Calculated properties

ZrCuAl2 in P4/mmm; HSE06 hybrid DFT; bulk modulus 114 GPa
VSn₂S₅Se in P3m1, constrained to the ZrSn₂S₅Se lattice; rVV10; density of states within about 0.2 eV of the Fermi level 0.427 states/eV per atom; spin polarisation near the Fermi level 87.36 %; largest spin moment on one atom 1.310 μB
ScTiFeRe₃ in R3m; MACE-MPA-0 (machine-learned potential); bulk modulus 233 GPa
ordered In₀.₈Ga₀.₂As₀.₈P₀.₂ in Imm2; HSE06 hybrid DFT; hole mass (harmonic mean over directions) 0.096 m_e; energy of mixing from Ga5As4P and In5As4P in the Imm2 structure 15.81 meV/atom
NaBrF2 in P63/mmc, -1.5% uniaxial strain along [0001]; DFT-LDA; volume 17 Å³ per atom
C49 TiSi2 in Cmcm, +4.5% uniaxial strain along [001]; HSE06 hybrid DFT; density of states within about 0.2 eV of the Fermi level 0.219 states/eV per atom; energy relative to the unstrained cell 25.05 meV/atom; uniaxial stress, positive in tension 12.50 GPa
TiPdNiAu in I4̄m2; SevenNet-0 (machine-learned potential); lowest optical phonon at the zone centre (negative if imaginary) 117.3 cm⁻¹
BaPtInSn2 in Imm2, -0.8% biaxial strain in the (001) plane; PET-OMAD-S (machine-learned potential) (remark: without LO-TO splitting); highest zone-center phonon frequency 175 cm⁻¹
ZnIn₃AsS₄ in P1; r2SCAN meta-GGA; density 4.402 g/cm³; mean distance to the nearest neighbour 2.425 Å; lattice constant a 5.715 Å; lattice constant b 6.935 Å; lattice constant c 6.992 Å; mean distance from the S site to its 3 nearest neighbours 2.463 Å
ZnPb₄S₂Te₃ in R3m; r2SCAN meta-GGA; volume 38 Å³ per atom
Ti₂MoAl₃ in P2/m; HSE06 hybrid DFT; density of states within about 0.4 eV of the Fermi level 0.482 states/eV per atom
Ti₃C₂ in R3̄m; r2SCAN meta-GGA; resistivity times mean free path, ρλ (along c) 22.30 10⁻¹⁶ Ω m²
YSi₂TaO₈ in I4̄; DFT-LDA (remark: doubtful: it includes the strain energy of another functional's geometry); formation energy -3.4 eV per atom
Th₄N₄BrF₃ in I4mm; PET-MAD-S 1.6 (machine-learned potential); volume 18 Å³ per atom
CdMnP in P4/nmm; DFT-LDA; net magnetic moment 0.0 μB per atom
SrZn₂AlGe in I4mm; HSE06 hybrid DFT; bulk modulus 57 GPa